{"formula": "molybdenum monocarbide", "sg": "P-6m2", "case": "Ni incorporated on the C sublattice (Ni_C), chemical-potential range limited by precipitation of the pure elements or by vacancies forming spontaneously, without other compounds as competing phases", "xc": "RPBE on r2SCAN geometries", "remark": "not checked against measurements", "heat of solution of bulk nickel at the Mo-rich limit [eV]": 4.24, "heat of solution of bulk nickel at the C-rich limit [eV]": 4.60}
{"formula": "vanadium(III) nitride", "sg": "P-6m2", "case": "Ir interstitial (Ir_i)", "xc": "RPBE on r2SCAN geometries", "remark": "not checked against measurements; it pushes an atom of N off its site", "solution energy of Ir relative to bulk Ir [eV]": 12.57}
{"formula": "tungsten silicide", "sg": "I4/mmm", "case": "Be incorporated on the W sublattice (Be_W)", "xc": "RPBE on r2SCAN geometries", "remark": "not checked against measurements; may not be converged with the cell's size", "Be impurity formation energy, referenced to bulk Be and bulk W [eV]": 3.34}
{"formula": "TaN", "sg": "P-62m", "case": "interstitial Pt", "xc": "RPBE on r2SCAN geometries", "remark": "not checked against measurements; may not be converged with the cell's size; it pushes an atom of N off its site", "solution energy of Pt relative to bulk Pt [eV]": 7.26}